DFT (PBEsol) gives Cu1 In1 O6 Si2 (R3, No. 146) a formation energy of -2.06 eV atom⁻¹.
DFT (PBEsol) gives In4 P1 Sb3 (I222, No. 23) a formation energy of 0.03 eV atom⁻¹.
DFT (PBEsol) gives Ba1 Li1 Pt1 (P4/nmm, No. 129) a formation energy of -0.54 eV atom⁻¹.
BLYP predicts that C2 Mn5 (C2/c, No. 15) (remark: doubtful: it includes the strain energy of another functional's geometry) has a formation energy of -0.02 eV atom⁻¹.
DFT (r2SCAN) gives Al2 Mg1 O4 (Cmce, No. 64) a formation energy of -3.18 eV atom⁻¹. In experiments on Al2 Mg1 O4 (Fd-3m), the formation enthalpy is -2299.1 kJ/mol (298.15 K, oxide melt solution calorimetry).
PET-MAD-S 1.6 (machine-learned potential) gives In1 La1 Na2 Se4 (P2/m, No. 10) a formation energy of -1.49 eV atom⁻¹.
DFT (LDA) predicts that Ba2 Ir1 Pt1 Se6 (Fm-3m, No. 225) (remark: doubtful: it includes the strain energy of another functional's geometry) has a formation energy of -0.65 eV atom⁻¹.
hybrid DFT (HSE06) predicts that MgLa2CoC (P4/mmm) has a formation energy of 0.00 eV atom⁻¹.
hybrid DFT (HSE06) gives B3 Mo1 V1 (C2/m, No. 12) (remark: doubtful: it includes the strain energy of another functional's geometry) a formation energy of -0.66 eV atom⁻¹.
PET-MAD-S 1.6 (machine-learned potential) predicts that Bi1 Na2 S2 Sc1 Se2 (P2/m, No. 10) has a formation energy of -1.39 eV atom⁻¹.
DFT (r2SCAN) gives As1 Ba1 Mo1 O6 (P-31c, No. 163) a formation energy of -2.21 eV atom⁻¹.
PET-MAD-S 1.6 (machine-learned potential) predicts that As1 Cu1 K2 P1 Rb3 (R-3m, No. 166) (R-3m-ordered, unlike-pair fraction 0%) has a formation energy of -0.42 eV atom⁻¹.
DFT (LDA) predicts that Na1 O2 Ta1 (R3m, No. 160) has a formation energy of -2.55 eV atom⁻¹.
PET-OMat-S (machine-learned potential) predicts that Ta2MoSi2 (P4/mbm) has a formation energy of -0.49 eV atom⁻¹.
r2SCAN+SOC predicts that C1 Lu3 P1 (Cmcm, No. 63) has a formation energy of -0.98 eV atom⁻¹.
OFR2 predicts that Cr1 O8 Rb1 S2 (P-3, No. 147) has a formation energy of -1.68 eV atom⁻¹.